[DFT (r2SCAN)] DyBi2O4Cl (P4/mmm): Cl c-axis RMS displacement at 298 K = 0.136 Å, u_rms,⊥c(Cl, 298 K) = 0.128 Å
[r²SCAN+rVV10] rhombohedral Ba3LaInSe6 (#167): Se c-axis RMS displacement at 298 K = 0.098 Å, u_rms,⊥c(Se, 298 K) = 0.106 Å